Relaxed structures from a DFT study of an Al vacancy near the interface of pseudomorphic Al0.25Ga0.75N on GaN(0001)

They can include metastable forms and reference structures, such as a clean host or a free molecule. Learned potentials proposed many of the starting structures, and made any amorphous part.

A periodic cell (Al39Ga280N320, net moment 3 μB), relaxed in HSE06:
639
Lattice="12.7344 11.0283 0 -12.7344 11.0283 0 0 0 25.7721" pbc="T T T"
N 0.001 1.841 0.713
N -4.778 4.594 0.712
N -1.59 4.596 0.713
N 1.589 4.594 0.712
N 4.774 4.581 0.719
N -6.368 7.351 0.668
N -3.187 7.354 0.713
N -0.006 7.354 0.669
N 3.17 7.36 0.719
N -11.141 10.107 0.713
N -7.961 10.106 0.713
N -4.775 10.106 0.713
N -1.596 10.107 0.713
N 1.59 10.11 0.714
N 4.762 10.117 0.719
N 7.97 10.117 0.719
N 11.142 10.11 0.714
N -9.553 12.861 0.669
N -6.368 12.866 0.714
N -3.184 12.861 0.669
N -0.003 12.869 0.713
N 3.178 12.871 0.669
N 6.366 12.869 0.712
N 9.554 12.871 0.669
N -4.777 15.609 0.719
N -1.592 15.622 0.712
N 1.587 15.624 0.713
N 4.776 15.623 0.712
N -3.172 18.388 0.719
N 0.004 18.382 0.669
N 3.184 18.382 0.713
N 6.366 7.353 0.877
Ga -3.183 3.674 1.337
Ga -0.001 3.677 1.349
Ga 3.177 3.663 1.34
Ga -4.782 6.436 1.337
Ga -1.591 6.437 1.338
Ga 1.577 6.435 1.34
Ga 4.756 6.423 1.326
Ga -6.368 9.183 1.337
Ga -0.003 9.185 1.338
Ga 6.366 9.212 1.326
Ga -11.14 11.947 1.338
Ga -7.965 11.947 1.338
Ga -4.772 11.947 1.338
Ga -1.597 11.947 1.338
Ga 1.593 11.952 1.338
Ga 4.766 11.96 1.339
Ga 7.966 11.96 1.339
Ga 11.139 11.952 1.338
Ga -3.179 14.691 1.34
Ga -0.001 14.705 1.349
Ga 3.181 14.702 1.337
Ga 6.366 14.706 1.349
Ga -4.758 17.451 1.326
Ga -1.579 17.463 1.34
Ga 1.589 17.465 1.338
Ga 4.78 17.464 1.337
Ga 0.001 20.213 1.338
Ga -9.551 9.189 1.35
Ga -3.186 9.189 1.35
Ga 3.179 9.193 1.36
Ga 9.553 9.193 1.36
Ga -6.368 14.7 1.36
N -3.184 3.676 3.294
N -0.002 3.676 3.302
N 3.18 3.671 3.296
N -4.779 6.434 3.294
N -1.593 6.435 3.295
N 1.585 6.434 3.296
N 4.765 6.428 3.298
N -9.552 9.19 3.303
N -6.368 9.188 3.294
N -3.185 9.19 3.303
N -0.002 9.188 3.295
N 3.181 9.192 3.308
N 6.366 9.201 3.298
N 9.551 9.192 3.308
N -11.142 11.947 3.295
N -7.962 11.947 3.295
N -4.775 11.947 3.295
N -1.594 11.947 3.295
N 1.592 11.949 3.295
N 11.14 11.949 3.295
N 4.771 11.953 3.296
N 7.961 11.953 3.296
N -6.368 14.702 3.308
N -3.182 14.699 3.296
N -0.001 14.704 3.302
N 3.182 14.704 3.295
N 6.366 14.706 3.301
N -4.768 17.456 3.298
N -1.587 17.462 3.296
N 1.59 17.463 3.295
N 4.776 17.463 3.294
N -0.001 20.217 3.295
Ga -0.001 1.838 3.932
Ga -4.776 4.596 3.931
Ga -1.594 4.596 3.932
Ga 1.591 4.595 3.933
Ga 4.771 4.593 3.934
Ga -6.368 7.352 3.935
Ga -3.186 7.351 3.932
Ga -0.003 7.353 3.936
Ga 3.179 7.351 3.934
Ga 6.366 7.352 3.914
Ga -11.144 10.109 3.932
Ga -7.959 10.109 3.932
Ga -4.778 10.109 3.932
Ga -1.593 10.109 3.932
Ga 1.588 10.111 3.934
Ga 4.774 10.114 3.934
Ga 7.958 10.114 3.934
Ga 11.144 10.111 3.934
Ga -9.553 12.864 3.936
Ga -6.368 12.863 3.934
Ga -3.184 12.864 3.936
Ga -0.002 12.866 3.932
Ga 3.181 12.869 3.936
Ga 6.366 12.867 3.932
Ga 9.551 12.869 3.936
Ga -4.773 15.621 3.934
Ga -1.593 15.623 3.933
Ga 1.591 15.625 3.932
Ga 4.773 15.624 3.931
Ga -3.182 18.379 3.934
Ga 0.001 18.381 3.936
Ga 3.183 18.379 3.932
N -0.001 1.838 5.888
N -4.776 4.596 5.888
N -1.593 4.596 5.888
N 1.591 4.595 5.889
N 4.774 4.594 5.89
N -6.368 7.352 5.89
N -3.185 7.352 5.888
N -0.002 7.352 5.891
N 3.181 7.353 5.89
N 6.366 7.352 5.879
N -11.144 10.109 5.889
N -7.96 10.109 5.888
N -4.777 10.109 5.888
N -1.593 10.109 5.889
N 1.589 10.11 5.89
N 4.773 10.111 5.89
N 7.959 10.111 5.89
N 11.143 10.11 5.89
N -9.552 12.866 5.891
N -6.368 12.865 5.89
N -3.185 12.866 5.891
N -0.002 12.866 5.888
N 3.182 12.867 5.89
N 6.366 12.867 5.888
N 9.55 12.867 5.89
N -4.776 15.622 5.89
N -1.593 15.624 5.889
N 1.591 15.624 5.888
N 4.774 15.624 5.888
N -3.183 18.381 5.89
N -0.001 18.381 5.891
N 3.183 18.38 5.888
Ga -3.185 3.677 6.525
Ga -0.001 3.676 6.525
Ga 3.182 3.676 6.525
Ga -4.776 6.433 6.524
Ga -1.594 6.433 6.525
Ga 1.59 6.433 6.525
Ga 4.776 6.434 6.52
Ga -9.552 9.19 6.525
Ga -6.368 9.19 6.525
Ga -3.185 9.19 6.525
Ga -0.002 9.191 6.525
Ga 3.182 9.191 6.525
Ga 6.366 9.189 6.52
Ga 9.55 9.191 6.525
Ga -11.144 11.947 6.525
Ga -7.96 11.946 6.525
Ga -4.777 11.946 6.525
Ga -1.593 11.947 6.525
Ga 1.59 11.948 6.525
Ga 4.774 11.948 6.525
Ga 7.958 11.948 6.525
Ga 11.142 11.948 6.525
Ga -6.368 14.704 6.525
Ga -3.184 14.704 6.525
Ga -0.001 14.705 6.525
Ga 3.182 14.705 6.525
Ga 6.366 14.705 6.524
Ga -4.778 17.462 6.52
Ga -1.593 17.461 6.525
Ga 1.591 17.461 6.525
Ga 4.774 17.461 6.524
Ga -0.001 20.219 6.525
N -3.185 3.677 8.48
N -0.001 3.676 8.482
N 3.182 3.676 8.48
N -4.776 6.433 8.48
N -1.594 6.433 8.48
N 1.59 6.433 8.48
N 4.774 6.433 8.477
N -9.552 9.19 8.482
N -6.368 9.19 8.48
N -3.185 9.19 8.482
N -0.001 9.191 8.48
N 3.182 9.191 8.482
N 6.366 9.19 8.477
N 9.55 9.191 8.482
N -11.144 11.947 8.48
N -7.96 11.947 8.48
N -4.777 11.947 8.48
N -1.593 11.947 8.48
N 1.59 11.948 8.48
N 4.774 11.948 8.48
N 7.958 11.948 8.48
N 11.142 11.948 8.48
N -6.368 14.704 8.482
N -3.184 14.704 8.48
N -0.001 14.704 8.482
N 3.182 14.705 8.48
N 6.366 14.705 8.482
N -4.777 17.462 8.477
N -1.593 17.461 8.48
N 1.591 17.461 8.48
N 4.774 17.461 8.48
N -0.001 20.219 8.48
Ga -0.001 1.837 9.117
Ga -4.776 4.596 9.117
Ga -1.594 4.596 9.117
Ga 1.592 4.596 9.117
Ga 4.773 4.597 9.115
Ga -6.368 7.352 9.114
Ga -3.185 7.351 9.117
Ga -0.001 7.352 9.114
Ga 3.183 7.351 9.115
Ga 6.366 7.352 9.112
Ga -11.145 10.11 9.117
Ga -7.959 10.11 9.117
Ga -4.778 10.11 9.117
Ga -1.592 10.11 9.117
Ga 1.589 10.11 9.117
Ga 4.776 10.11 9.115
Ga 7.956 10.11 9.115
Ga 11.143 10.11 9.117
Ga -9.552 12.866 9.114
Ga -6.368 12.865 9.117
Ga -3.185 12.866 9.114
Ga -0.001 12.865 9.117
Ga 3.182 12.867 9.114
Ga 6.366 12.866 9.117
Ga 9.55 12.867 9.114
Ga -4.776 15.625 9.115
Ga -1.594 15.624 9.117
Ga 1.592 15.624 9.117
Ga 4.773 15.624 9.117
Ga -3.185 18.379 9.115
Ga -0.001 18.381 9.114
Ga 3.183 18.379 9.117
N -0.001 1.836 11.073
N -4.774 4.597 11.074
N -1.595 4.597 11.073
N 1.593 4.596 11.073
N 4.772 4.597 11.072
N -3.185 7.35 11.074
N 3.182 7.349 11.072
N -6.368 7.352 11.068
N -0.002 7.352 11.068
N 6.366 7.352 11.067
N -11.146 10.111 11.074
N -7.958 10.11 11.074
N -4.779 10.11 11.074
N -1.591 10.111 11.074
N 1.588 10.111 11.073
N 4.777 10.111 11.072
N 7.955 10.111 11.072
N 11.144 10.111 11.073
N -9.552 12.866 11.068
N -6.368 12.863 11.073
N -3.185 12.866 11.068
N -0.001 12.864 11.073
N 3.182 12.867 11.068
N 6.366 12.864 11.073
N 9.55 12.867 11.068
N -4.774 15.625 11.072
N -1.595 15.625 11.073
N 1.593 15.625 11.073
N 4.772 15.625 11.074
N -3.185 18.378 11.072
N -0.001 18.381 11.068
N 3.183 18.378 11.074
Ga -3.185 3.674 11.711
Ga -0.001 3.676 11.7
Ga 3.182 3.674 11.71
Ga -4.779 6.434 11.712
Ga -1.591 6.434 11.711
Ga 1.589 6.435 11.71
Ga 4.776 6.434 11.71
Ga -9.552 9.19 11.7
Ga -6.368 9.188 11.712
Ga -3.185 9.19 11.7
Ga -0.001 9.188 11.711
Ga 3.182 9.19 11.699
Ga 6.366 9.188 11.71
Ga 9.55 9.19 11.699
Ga -11.142 11.948 11.711
Ga -7.962 11.948 11.711
Ga -4.775 11.948 11.711
Ga -1.595 11.948 11.711
Ga 1.592 11.949 11.711
Ga 4.772 11.949 11.71
Ga 7.96 11.949 11.71
Ga 11.139 11.949 11.711
Ga -6.368 14.705 11.699
Ga -3.185 14.702 11.71
Ga -0.001 14.704 11.7
Ga 3.182 14.702 11.711
Ga 6.366 14.705 11.7
Ga -4.779 17.463 11.71
Ga -1.591 17.463 11.71
Ga 1.589 17.463 11.711
Ga 4.776 17.463 11.712
Ga -0.001 20.216 11.711
N -0.002 3.676 13.648
N -9.552 9.19 13.648
N -3.185 9.19 13.648
N 3.182 9.191 13.647
N 9.55 9.191 13.647
N -6.368 14.704 13.647
N -0.001 14.704 13.648
N 6.366 14.705 13.648
N -3.185 3.642 13.672
N 3.182 3.641 13.671
N -4.807 6.451 13.672
N -1.563 6.451 13.672
N 1.56 6.451 13.671
N 4.804 6.451 13.671
N -6.368 9.155 13.672
N -0.002 9.156 13.671
N 6.366 9.156 13.671
N -11.114 11.965 13.672
N -7.99 11.964 13.671
N -4.746 11.964 13.671
N -1.623 11.965 13.672
N 1.62 11.965 13.671
N 4.744 11.965 13.671
N 7.988 11.965 13.671
N 11.111 11.965 13.671
N -3.185 14.669 13.671
N 3.182 14.67 13.672
N -4.807 17.479 13.671
N -1.563 17.479 13.671
N 1.561 17.479 13.672
N 4.804 17.479 13.672
N -0.001 20.184 13.671
Ga -0.001 1.84 14.288
Ga -4.778 4.594 14.289
Ga -1.591 4.594 14.288
Ga 1.589 4.594 14.287
Ga 4.776 4.594 14.286
Al -6.368 7.352 14.275
Ga -3.185 7.354 14.289
Al -0.002 7.352 14.274
Ga 3.182 7.354 14.286
Al 6.366 7.352 14.273
Ga -11.142 10.108 14.288
Ga -7.962 10.108 14.288
Ga -4.775 10.108 14.288
Ga -1.595 10.108 14.288
Ga 1.591 10.109 14.287
Ga 4.773 10.109 14.286
Ga 7.959 10.109 14.286
Ga 11.14 10.109 14.287
Al -9.552 12.866 14.274
Ga -6.368 12.867 14.287
Al -3.185 12.866 14.274
Ga -0.001 12.868 14.288
Al 3.182 12.867 14.274
Ga 6.366 12.869 14.287
Al 9.55 12.867 14.274
Ga -4.778 15.622 14.286
Ga -1.591 15.622 14.287
Ga 1.589 15.623 14.288
Ga 4.776 15.623 14.289
Ga -3.185 18.382 14.286
Al -0.001 18.381 14.274
Ga 3.182 18.382 14.289
N -0.001 1.873 16.245
N -4.807 4.578 16.245
N -1.562 4.578 16.245
N 1.56 4.577 16.243
N 4.804 4.577 16.243
N -6.368 7.352 16.17
N -3.185 7.387 16.245
N -0.002 7.353 16.169
N 3.182 7.387 16.243
N 6.366 7.352 16.168
N -11.113 10.092 16.244
N -7.99 10.091 16.245
N -4.746 10.091 16.245
N -1.624 10.092 16.244
N 1.619 10.093 16.242
N 4.744 10.093 16.243
N 7.988 10.093 16.243
N 11.113 10.093 16.242
N -9.552 12.866 16.169
N -6.368 12.9 16.242
N -3.185 12.866 16.169
N -0.002 12.902 16.245
N 3.182 12.867 16.169
N 6.366 12.902 16.243
N 9.55 12.867 16.169
N -4.806 15.606 16.243
N -1.562 15.606 16.243
N 1.56 15.606 16.245
N 4.804 15.606 16.245
N -3.184 18.415 16.243
N -0.001 18.381 16.169
N 3.183 18.415 16.245
Ga -3.185 3.668 16.848
Al -0.001 3.676 16.844
Ga 3.181 3.667 16.846
Ga -4.784 6.437 16.848
Ga -1.586 6.438 16.848
Ga 1.582 6.437 16.846
Ga 4.781 6.437 16.845
Al -9.552 9.19 16.844
Ga -6.368 9.182 16.848
Al -3.185 9.19 16.844
Ga -0.002 9.182 16.847
Al 3.181 9.191 16.839
Ga 6.366 9.183 16.845
Al 9.551 9.191 16.839
Ga -11.136 11.951 16.848
Ga -7.967 11.951 16.847
Ga -4.769 11.951 16.847
Ga -1.6 11.951 16.848
Ga 1.597 11.952 16.847
Ga 4.767 11.953 16.846
Ga 7.965 11.953 16.846
Ga 11.135 11.952 16.847
Al -6.368 14.703 16.839
Ga -3.184 14.695 16.846
Al -0.001 14.705 16.844
Ga 3.182 14.696 16.848
Al 6.366 14.705 16.844
Ga -4.783 17.465 16.845
Ga -1.585 17.465 16.846
Ga 1.584 17.466 16.848
Ga 4.781 17.465 16.848
Ga -0.001 20.21 16.847
N -0.001 3.677 18.737
N -9.552 9.19 18.736
N -3.185 9.19 18.736
N 3.179 9.192 18.73
N 9.553 9.192 18.73
N -6.368 14.701 18.73
N -0.002 14.705 18.737
N 6.366 14.704 18.737
N -3.184 3.639 18.805
N 3.181 3.637 18.802
N -4.809 6.452 18.805
N -1.561 6.452 18.805
N 1.556 6.451 18.802
N 4.806 6.452 18.803
N -6.368 9.152 18.805
N -0.002 9.153 18.804
N 6.366 9.154 18.803
N -11.111 11.966 18.805
N -7.993 11.965 18.804
N -4.744 11.965 18.805
N -1.626 11.966 18.805
N 1.622 11.967 18.805
N 4.741 11.969 18.802
N 7.991 11.969 18.802
N 11.11 11.967 18.805
N -3.183 14.666 18.802
N 3.182 14.668 18.805
N -4.808 17.48 18.803
N -1.559 17.48 18.802
N 1.559 17.48 18.805
N 4.807 17.48 18.805
N -0.001 20.181 18.804
Ga 0 1.847 19.409
Ga -4.783 4.591 19.41
Ga -1.586 4.592 19.409
Ga 1.585 4.592 19.41
Ga 4.781 4.587 19.401
Al -6.368 7.352 19.408
Ga -3.185 7.36 19.409
Al -0.002 7.352 19.407
Ga 3.178 7.363 19.401
Al 6.366 7.352 19.398
Ga -11.136 10.105 19.409
Ga -7.967 10.105 19.409
Ga -4.77 10.105 19.409
Ga -1.6 10.105 19.409
Ga 1.596 10.107 19.408
Ga 4.763 10.108 19.401
Ga 7.969 10.108 19.401
Ga 11.136 10.107 19.408
Al -9.552 12.866 19.407
Ga -6.368 12.872 19.408
Al -3.185 12.866 19.408
Ga -0.002 12.875 19.409
Al 3.182 12.867 19.408
Ga 6.366 12.874 19.41
Al 9.55 12.867 19.408
Ga -4.784 15.615 19.401
Ga -1.587 15.62 19.41
Ga 1.583 15.62 19.409
Ga 4.781 15.619 19.41
Ga -3.181 18.391 19.401
Al -0.001 18.381 19.407
Ga 3.183 18.388 19.409
N -6.368 7.351 21.298
N -0.002 7.353 21.297
N 6.366 7.353 21.298
N -9.551 12.865 21.297
N -3.186 12.865 21.297
N 3.181 12.867 21.297
N 9.551 12.867 21.297
N 0 18.381 21.297
N 0.001 1.877 21.368
N -4.809 4.576 21.368
N -1.559 4.577 21.368
N 1.561 4.578 21.369
N 4.81 4.57 21.355
N -3.185 7.389 21.367
N 3.178 7.396 21.355
N -11.11 10.09 21.367
N -7.992 10.089 21.367
N -4.745 10.089 21.367
N -1.627 10.09 21.367
N 1.62 10.093 21.367
N 4.735 10.092 21.355
N 7.997 10.092 21.355
N 11.112 10.093 21.367
N -6.368 12.9 21.367
N -0.003 12.905 21.368
N 6.366 12.901 21.369
N -4.812 15.599 21.355
N -1.564 15.607 21.369
N 1.557 15.605 21.368
N 4.806 15.604 21.368
N -3.181 18.424 21.355
N 3.183 18.417 21.367
Ga 4.784 6.439 21.944
Ga 6.366 9.179 21.944
Ga -4.787 17.468 21.945
Ga -3.183 3.668 21.971
Al 0.001 3.678 21.973
Ga 3.186 3.667 21.971
Ga -4.784 6.436 21.971
Ga -1.586 6.438 21.971
Ga 1.584 6.44 21.971
Al -9.551 9.189 21.972
Ga -6.368 9.18 21.971
Al -3.186 9.189 21.972
Ga -0.003 9.182 21.97
Al 3.18 9.192 21.968
Al 9.552 9.192 21.968
Ga -7.968 11.949 21.97
Ga -4.769 11.949 21.97
Ga -11.135 11.951 21.97
Ga -1.601 11.951 21.97
Ga 1.596 11.954 21.971
Ga 4.765 11.95 21.972
Ga 7.967 11.95 21.972
Ga 11.136 11.954 21.971
Al -6.368 14.701 21.968
Ga -3.188 14.695 21.972
Al -0.003 14.706 21.973
Ga 3.181 14.697 21.971
Al 6.366 14.703 21.973
Ga -1.587 17.469 21.972
Ga 1.583 17.466 21.971
Ga 4.782 17.465 21.971
Ga 0.001 20.21 21.97
N -3.181 3.643 23.928
N 3.174 3.617 23.929
N 0 3.677 23.866
N 4.591 6.327 23.853
N -4.812 6.452 23.928
N -1.565 6.455 23.928
N 1.536 6.455 23.929
N -6.368 9.148 23.928
N -9.551 9.188 23.866
N -3.186 9.188 23.866
N -0.006 9.151 23.928
N 3.171 9.198 23.865
N 9.562 9.198 23.865
N 6.366 9.403 23.853
N -11.111 11.961 23.928
N -7.995 11.961 23.929
N -4.742 11.961 23.929
N -1.625 11.961 23.928
N 1.62 11.972 23.929
N 4.728 11.986 23.929
N 8.004 11.986 23.929
N 11.112 11.972 23.929
N -3.176 14.645 23.929
N -6.368 14.69 23.865
N -0.002 14.706 23.866
N 3.179 14.672 23.928
N 6.366 14.706 23.866
N -4.594 17.356 23.854
N -1.538 17.483 23.929
N 1.563 17.483 23.928
N 4.81 17.481 23.928
N 0.003 20.18 23.928
Ga 0.003 1.845 24.531
Ga -4.781 4.593 24.53
Ga -1.586 4.596 24.531
Ga 1.588 4.594 24.529
Ga 4.783 4.551 24.55
Al -6.368 7.351 24.54
Ga -3.189 7.356 24.531
Al -0.013 7.354 24.541
Ga 3.149 7.382 24.55
Ga -11.137 10.104 24.531
Ga -7.964 10.102 24.531
Ga -4.773 10.102 24.531
Ga -1.6 10.104 24.531
Ga 1.583 10.114 24.532
Ga 4.732 10.125 24.55
Ga 8 10.125 24.55
Ga 11.149 10.114 24.532
Al -9.555 12.854 24.541
Ga -6.368 12.858 24.532
Al -3.181 12.854 24.541
Ga -0.005 12.874 24.531
Al 3.174 12.877 24.541
Ga 6.366 12.871 24.529
Al 9.558 12.877 24.541
Ga -4.785 15.58 24.55
Ga -1.591 15.622 24.529
Ga 1.584 15.624 24.531
Ga 4.778 15.621 24.53
Ga -3.152 18.41 24.55
Al 0.011 18.383 24.541
Ga 3.186 18.384 24.531
